Within r²SCAN, the orthorhombic Ge2Pd2Pt (0 1 0) surface [Cmc2_1] (20.4 Å film) is found to have a calculated bandgap energy of 0.00 eV.
Within HSE06, the hexagonal InS2Sc (11-20) surface [P6_3/mmc] (9.2 Å film) is found to have an average nearest-neighbor distance ⟨dNN⟩ of 2.609 angstrom, a film thickness (nucleus to nucleus) of 8.863 angstrom and a minimum interatomic distance of 2.426 angstrom.
A neutral Pt antisite on the Ag site in trigonal AgPt2S3 [P-3m1] (36-atom cell, from the pure elements) was studied in OFR2 (remark: doubtful: it includes the strain energy of another functional's geometry), where its defect formation energy equals 1.32 eV.
Within r²SCAN, monoclinic Ag4Cu3Ni2 [C2/m] is found to have a density of states within about 0.4 eV of the Fermi energy of 0.557 states/eV per atom and a ΔE_mix vs. C2/m Ag4Cu5 and C2/m Ag4Ni5 of 20.00 meV atom⁻¹.